DFT results

Task: estimate the HSEsol result for rhombohedral GeO6Sc2Ti (R3, #146) (+2% biaxial strain in the (0001) plane).
Answer: calculated Eg (direct) 2.852 eV

Task: estimate the r2SCAN+rVV10 result for trigonal AsGaInN (P3m1, #156).
Answer: density of states within about 0.2 eV of the Fermi energy 0.234 states/eV per atom

Task: estimate the PBE+D3(BJ) result for Mo3ReS7Te (Cm) (+2.25% biaxial strain in the (100) plane).
Answer: atomic volume 19 Å³ per atom

Q: What does GGA-PBEsol give for monoclinic Al2Ga2GeO8 (C2/m, #12) (on the lattice of Ga2Al2SiO8)?
A: The lowest q = 0 optical phonon frequency ν_opt (minus sign if imaginary) is 141.8 cm⁻¹, the relative permittivity εr (electronic contribution, averaged over directions) is 3.514 and the long-wavelength refractive index n∞ averaged over polarisation directions is 1.875.

Task: estimate the r2SCAN meta-GGA result for orthorhombic BaO3Pb (started as Imma).
Answer: calculated band gap 0.4 eV

Task: estimate the GGA-PBEsol result for cubic Si2Zr (Fm-3m, #225) (remark: doubtful: it includes the strain energy of another functional's geometry).
Answer: energy difference ΔE with respect to the Cmcm phase 932.0 meV atom⁻¹

Q: What does PET-OMat-S+D3(BJ) (machine-learned potential) give for rhombohedral I2Mg (R-3m, #166) (+3% biaxial strain in the (0001) plane) (remark: without LO-TO splitting)?
A: The top zone-centre optical mode is 248 cm⁻¹.

Q: What does MACE-MPA-0 (machine-learned potential) give for CrB-type SiZr (-0.75% biaxial strain in the (010) plane)?
A: The strain-induced change in total energy is 2.438 meV atom⁻¹ and the avg. in-plane stress (+ = tension) is -3.002 GPa.

Q: What does GGA-PBE give for VWN2 (P63/mmc)?
A: The calculated density is 11.58 g cm⁻³, the mean nearest-neighbour (NN) spacing is 2.103 angstrom, the unit cell dimension a is 2.797 angstrom, the length of lattice vector c is 11.12 angstrom and the average W-site bond length (6 nearest neighbors) is 2.190 angstrom.

Q: What does PET-OMAD-S (machine-learned potential) give for GeSi3C3Sn (P3m1)?
A: The atomic volume is 14 Å³ per atom.

Q: What does PET-OMat-S (machine-learned potential) give for hexagonal Au3Cu3Sn2 (P-6m2, #187)?
A: The atomic volume is 17 Å³ per atom.

Task: estimate the PET-OMat-S (machine-learned potential) result for orthorhombic N2NbV (Pmm2, #25).
Answer: formation enthalpy -1.1 eV atom⁻¹

Task: estimate the GGA-PBE result for V2Te3 (R-3) (+2% biaxial strain in the (0001) plane).
Answer: magnetic moment 0.8 μB/atom

Q: What does GGA-PBE give for RbCaBr2I (Pmma) (remark: without LO-TO splitting)?
A: The top zone-centre optical mode is 194 cm⁻¹.

Q: What does EAM (force field) give for ε-Fe (+3% uniaxial strain along [11-20], other dimensions held)?
A: The lowest q = 0 optical phonon frequency ν_opt (minus sign if imaginary) is 102.1 cm⁻¹.

Experiment gives unstrained SZn (β, F-43m) a band gap of 3.66 eV.
Q: What does GGA-PBEsol give for 10H-SZn (+3% uniaxial strain along [11-20], other dimensions held)?
A: The calculated Eg (direct) is 1.930 eV.

Task: estimate the DFT-LDA result for tetragonal Hf2O9Sr3Zr (P4/mmm, #123).
Answer: atomic volume 14 Å³ per atom

Q: What does revTPSS give for BaPbZr2O6 (Pm)?
A: The conduction-band effective mass is 0.68 mₑ.

Task: estimate the revPBE result for tetragonal HfO4Ti (I-4m2, #119) (-2.4% biaxial strain in the (001) plane).
Answer: strain-induced change in total energy 12.61 meV atom⁻¹ and avg. in-plane stress (+ = tension) -6.164 GPa

Task: estimate the rVV10 result for RhPd (P4/mmm) (-1.2% uniaxial strain along [110]).
Answer: density of states within about 0.2 eV of the Fermi energy 1.784 states/eV per atom and Fermi-surface average of vF 3.520 10⁵ m/s

Task: estimate the GGA-PBE result for PdSe2 (Pa-3) (at 3 GPa).
Answer: density of states within about 0.4 eV of the Fermi energy 0.554 states/eV per atom

Q: What does GGA-PBE give for LiNiVO4 (Cmcm) (+5.4% shear strain between [010] and [100])?
A: The mean nearest-neighbour (NN) spacing is 1.799 angstrom, the minimum first-shell coordination distance d_min of V is 1.698 angstrom and the maximum first-shell bond length around vanadium is 1.787 angstrom.

Q: What does r2SCAN+rVV10 give for tetragonal CuNi2 (I4/mmm, #139) (remark: doubtful: it includes the strain energy of another functional's geometry)?
A: The formation enthalpy is 0.1 eV atom⁻¹.

Q: What does PET-OMat-S (machine-learned potential) give for cubic MgZr3 (Pm-3m, #221)?
A: The bulk modulus K is 71 GPa.

Task: estimate the r2SCAN meta-GGA result for antiperovskite Cr3GaN (-2.4% biaxial strain in the (001) plane).
Answer: atomic volume 11 Å³ per atom

Q: What does GGA-PBE give for hexagonal Fe3LaSn2 (P6/mmm, #191)?
A: The atomic volume is 19 Å³ per atom.

Q: What does PBE+D3(BJ) give for trigonal Ga4SSe3 (P3m1, #156)?
A: The calculated band gap is 0.9 eV.

Task: estimate the PET-MAD-S 1.6 (machine-learned potential) result for 2H-GaSb (+3.38% shear strain between [1-100] and [11-20]).
Answer: lowest q = 0 optical phonon frequency ν_opt (minus sign if imaginary) 49.79 cm⁻¹

Task: estimate the EAM (force field) result for rhombohedral Co4Fe5Ni (R-3m, #166) (remark: without LO-TO splitting).
Answer: top zone-centre optical mode 286 cm⁻¹

Q: What does Stillinger-Weber (force field) give for hexagonal CdHgTe2 (P6_3mc, #186)?
A: The atomic volume is 34 Å³ per atom.

Task: estimate the SevenNet-0 (machine-learned potential) result for trigonal CrN4V2W (P-3m1, #164).
Answer: Voigt–Reuss–Hill shear modulus 72.88 GPa, Young's modulus E in the Hill approximation 201.3 GPa, elastic stiffness constant C11 430.2 GPa, elastic stiffness constant C12 276.8 GPa, elastic stiffness constant C13 134.6 GPa and elastic stiffness constant C33 580.9 GPa

Task: estimate the r2SCAN meta-GGA result for cubic Mg4Se3Te (P-43m, #215).
Answer: calculated density 3.431 g cm⁻³, mean nearest-neighbour (NN) spacing 2.611 angstrom, unit cell dimension a 6.068 angstrom and average Mg-site bond length (4 nearest neighbors) 2.629 angstrom